First-principles data

HSE06 on r2SCAN geometries gives a Zn atom (bonded to 4 O and 1 H; to 4 O without the defect; 1.73 Å from the defect) at an O vacancy holding one H (charge -1; as H on metal; the missing O was bonded to 1 In, 1 Ga and 1 Zn; nearest metals Zn at 1.7 Å, In at 2.0 Å, Ga at 2.6 Å, Ga at 3.4 Å and Ga at 3.6 Å) in amorphous InGaZnO4 (cooled at 3 K/ps) (remark: such values missed their lab check; a learned potential made the glass; metals trap two of the electrons, and in HSE06 such forms are almost never as stable as charge +1) a ⁶⁷Zn quadrupolar coupling constant C_Q of 18.9 MHz.
HSE06 on r2SCAN geometries predicts that a Zn atom (bonded to 4 O at 1.92 to 2.00 Å) (the 2nd highest in coupling of 3 such) in amorphous In-Zn-O with In:Zn = 1:5 (non-defective cell, melt-quench realization 6) (remark: such values missed their lab check; a learned potential made the glass) has a ⁶⁷Zn quadrupolar coupling constant C_Q of -13.4 MHz.
r2SCAN meta-GGA predicts that a Zn atom (bonded to 5 O; 2.47 Å from the defect) at interstitial H (charge +1; as a hydroxyl; nearest metals Zn at 2.4 Å, Zn at 2.4 Å, Zn at 2.5 Å, In at 2.8 Å and Ga at 2.8 Å) in amorphous In-Ga-Zn oxide (In:Ga:Zn = 1:3:6) (remark: such values missed their lab check; a learned potential made the glass; includes a lasting rearrangement of the glass) has a ⁶⁷Zn quadrupolar coupling constant C_Q of 21.3 MHz and a η_Q of 0.07.
HSE06 on r2SCAN geometries predicts that a Zn atom (bonded to 4 O; 2.58 Å from the defect) at interstitial H (charge -1; as a hydroxyl; nearest metals Zn at 2.6 Å, In at 2.7 Å, Ga at 2.8 Å, In at 2.9 Å and In at 2.9 Å) in amorphous indium gallium zinc oxide with an atomic ratio of In:Ga:Zn = 5:1:6 (remark: such values missed their lab check; a learned potential made the glass; it may ionize in a larger cell; metals trap two of the electrons, and in HSE06 such forms are almost never as stable as charge +1) has a ⁶⁷Zn quadrupolar coupling constant C_Q of -19.9 MHz.
r2SCAN meta-GGA predicts that a Zn atom (bonded to 4 O at 1.92 to 2.05 Å) in amorphous In-Zn-O with In:Zn = 1:2 (non-defective cell, melt-quench realization 6) (remark: such values missed their lab check; a learned potential made the glass; the sign means little, as η is near 1) has a ⁶⁷Zn quadrupolar coupling constant C_Q of 15.9 MHz and a η_Q of 0.99.
LAK on r2SCAN geometries gives a Zn atom (bonded to 4 O; to 5 O without the defect; 3.78 Å from the defect) at interstitial H (charge +1; as a hydroxyl; nearest metals Zn at 2.4 Å, Zn at 2.6 Å, In at 2.7 Å, In at 2.9 Å and In at 2.9 Å) in amorphous In-Zn-O with In:Zn = 2:1 (remark: such values missed their lab check; a learned potential made the glass) a ⁶⁷Zn quadrupolar coupling constant C_Q of -21.2 MHz.
r2SCAN meta-GGA gives a Zn atom (bonded to 4 O; 3.45 Å from the defect) at interstitial H (charge -1; as a hydroxyl; nearest metals In at 2.2 Å, Zn at 2.3 Å, Zn at 2.3 Å, Zn at 2.5 Å and Zn at 2.8 Å) in amorphous In-Zn-O with In:Zn = 1:1 (remark: such values missed their lab check; a learned potential made the glass; it may ionize in a larger cell; metals trap two of the electrons, and in HSE06 such forms are almost never as stable as charge +1) a ⁶⁷Zn quadrupolar coupling constant C_Q of 20.3 MHz and a η_Q of 0.29.
HSE06 on r2SCAN geometries gives a Zn atom (bonded to 4 O; 2.52 Å from the defect) at interstitial H (charge -1; as a hydroxyl; nearest metals Zn at 2.2 Å, Zn at 2.3 Å, Zn at 2.4 Å, Zn at 2.5 Å and Zn at 2.8 Å) in amorphous Ga-Zn-O with Ga:Zn = 1:1 (remark: such values missed their lab check; a learned potential made the glass; metals trap two of the electrons; includes a lasting rearrangement of the glass; the sign means little, as η is near 1) a ⁶⁷Zn quadrupolar coupling constant C_Q of -14.5 MHz.
r2SCAN meta-GGA predicts that a Zn atom (bonded to 4 O; 2.82 Å from the defect) at an O vacancy (charge 0; the missing O was bonded to 1 In and 2 Zn; nearest metals Zn at 1.6 Å, Zn at 1.6 Å, In at 2.1 Å, Zn at 2.8 Å and In at 3.0 Å) in amorphous indium gallium zinc oxide with an atomic ratio of In:Ga:Zn = 1:1:2 (remark: such values missed their lab check; a learned potential made the glass) has a ⁶⁷Zn quadrupolar coupling constant C_Q of 16.2 MHz and a η_Q of 0.40.
HSE06 on r2SCAN geometries predicts that a Zn atom (bonded to 4 O and 1 H; to 4 O without the defect; 1.81 Å from the defect) at an O vacancy holding two H (charge 0; as two H on metals; the missing O was bonded to 1 In and 3 Zn; nearest metals In at 2.0 Å, Zn at 2.1 Å, Zn at 2.1 Å, Zn at 2.3 Å and In at 3.3 Å) in amorphous In-Zn-O with In:Zn = 1:3 (remark: such values missed their lab check; a learned potential made the glass) has a ⁶⁷Zn quadrupolar coupling constant C_Q of 31.0 MHz.
LAK on r2SCAN geometries predicts that a Zn atom (bonded to 4 O; 2.83 Å from the defect) at an O vacancy (charge +2; the missing O was bonded to 3 In and 1 Zn; nearest metals In at 2.3 Å, In at 2.3 Å, In at 2.4 Å, Zn at 2.8 Å and Zn at 3.3 Å) in amorphous In-Ga-Zn oxide (In:Ga:Zn = 2:1:3) (remark: such values missed their lab check; a learned potential made the glass) has a ⁶⁷Zn quadrupolar coupling constant C_Q of 27.9 MHz.
HSE06 on r2SCAN geometries gives a Zn atom (with a share of the trapped electrons; neighbours O at 1.96, 2.03 and 2.06 Å; nearest metal Zn at 2.40 Å; 1.92 Å from the defect) at an O vacancy holding one H (charge -1; as H on metal; the missing O was bonded to 1 Ga and 3 Zn; nearest metals Zn at 1.8 Å, Zn at 1.9 Å, Zn at 1.9 Å, Ga at 2.3 Å and Zn at 3.2 Å) in amorphous Ga-Zn oxide (Ga:Zn = 1:2) (remark: such values missed their lab check; a learned potential made the glass; metals trap two of the electrons, and in HSE06 such forms are almost never as stable as charge +1) a ⁶⁷Zn quadrupolar coupling constant C_Q of -19.6 MHz and a η_Q of 0.72.
HSE06 on r2SCAN geometries gives a Zn atom (bonded to 4 O; 2.62 Å from the defect) at interstitial H (charge +1; as a hydroxyl; nearest metals Zn at 2.2 Å, Zn at 2.6 Å, Ga at 2.7 Å, Ga at 2.8 Å and In at 2.9 Å) in amorphous In-Ga-Zn oxide (In:Ga:Zn = 1:2:1) (remark: such values missed their lab check; a learned potential made the glass) a ⁶⁷Zn quadrupolar coupling constant C_Q of -25.2 MHz.
r2SCAN meta-GGA gives a Zn atom (bonded to 5 O; 3.44 Å from the defect) at an O vacancy (charge 0; the missing O was bonded to 1 Ga and 3 Zn; nearest metals Ga at 1.4 Å, Zn at 1.7 Å, Zn at 2.0 Å, Zn at 2.3 Å and Zn at 3.4 Å) in amorphous Ga-Zn-O with Ga:Zn = 1:5 (remark: such values missed their lab check; a learned potential made the glass) a ⁶⁷Zn quadrupolar coupling constant C_Q of -11.4 MHz and a η_Q of 0.56.
LAK on r2SCAN geometries predicts that a Zn atom (bonded to 4 O; to 5 O without the defect; 3.74 Å from the defect) at interstitial H (charge -1; as a hydroxyl; nearest metals In at 2.6 Å, Ga at 2.8 Å, In at 2.9 Å, Ga at 3.0 Å and In at 3.1 Å) in amorphous In-Ga-Zn oxide (In:Ga:Zn = 2:3:1) (remark: such values missed their lab check; a learned potential made the glass; metals trap two of the electrons, and in HSE06 such forms are almost never as stable as charge +1; includes a lasting rearrangement of the glass) has a ⁶⁷Zn quadrupolar coupling constant C_Q of 36.5 MHz.
LAK on r2SCAN geometries predicts that a Zn atom (bonded to 4 O; 3.75 Å from the defect) at an O vacancy (charge +2; the missing O was bonded to 1 In, 1 Ga and 1 Zn; nearest metals Ga at 2.1 Å, Zn at 2.1 Å, In at 2.2 Å, Ga at 3.1 Å and Ga at 3.3 Å) in amorphous In-Ga-Zn oxide (In:Ga:Zn = 3:2:1) (remark: such values missed their lab check; a learned potential made the glass) has a ⁶⁷Zn quadrupolar coupling constant C_Q of -17.0 MHz.